Computed values

formula & space group & theory & result \\
\hline
YPt₇Sn₂P₂ (yttrium platinum tin phosphide) & I4/mmm & r²SCAN & distance between the nearest platinum and phosphorus atoms 2.29 Å; distance between the nearest platinum and tin atoms 2.77 Å; distance between the nearest yttrium and platinum atoms 2.77 Å \\
Sr2LaPd2 & P4/mbm & r²SCAN & smallest palladium–palladium separation d_min 2.82 Å; distance between the nearest lanthanum and palladium atoms 3.09 Å; distance between the nearest strontium and palladium atoms 3.31 Å \\
F₅OV₂ & C2 & r2SCAN+U & distance between the nearest vanadium and oxygen atoms 1.64 Å; distance between the nearest vanadium and fluorine atoms 1.89 Å \\
Sr₂Bi₂CuO₆ (strontium bismuth copper oxide) & Cccm & r2SCAN+U+rVV10 & distance between the nearest copper and oxygen atoms 1.87 Å; distance between the nearest bismuth and oxygen atoms 2.02 Å; distance between the nearest strontium and oxygen atoms 2.54 Å \\
Ag2HgAuF8 & P-1 & r²SCAN & distance between the nearest gold and fluorine atoms 1.95 Å; distance between the nearest silver and fluorine atoms 2.17 Å; distance between the nearest mercury and fluorine atoms 2.23 Å \\
Tl4AgNp3O12 & Im-3m & r²SCAN & distance between the nearest neptunium and oxygen atoms 1.87 Å; distance between the nearest silver and oxygen atoms 2.46 Å; distance between the nearest thallium and oxygen atoms 3.06 Å \\
Ca3MgU2N6 & C2/m & r²SCAN & distance between the nearest uranium and nitrogen atoms 2.10 Å; distance between the nearest magnesium and nitrogen atoms 2.29 Å; distance between the nearest calcium and nitrogen atoms 2.45 Å \\
K₂Cu₂MgCl₆ (potassium copper magnesium chloride) & C2/m & r2SCAN+rVV10 & distance between the nearest copper and chlorine atoms 2.21 Å; distance between the nearest magnesium and chlorine atoms 2.49 Å; distance between the nearest potassium and chlorine atoms 3.10 Å \\
Ba₅Al intermetallic & P4/mmm & r²SCAN & distance between the nearest barium and aluminum atoms 3.58 Å; smallest barium–barium separation d_min 3.92 Å \\
Mg₂NiSn₂ intermetallic & I4₁/amd & r²SCAN & distance between the nearest nickel and tin atoms 2.53 Å; distance between the nearest magnesium and nickel atoms 2.73 Å \\
monoclinic HO₂Tm & - & r²SCAN & distance between the nearest oxygen and hydrogen atoms 0.96 Å; distance between the nearest thulium and oxygen atoms 2.22 Å \\
CaAl12O19 & P63mc & r²SCAN & distance between the nearest aluminum and oxygen atoms 1.75 Å; distance between the nearest calcium and oxygen atoms 2.62 Å \\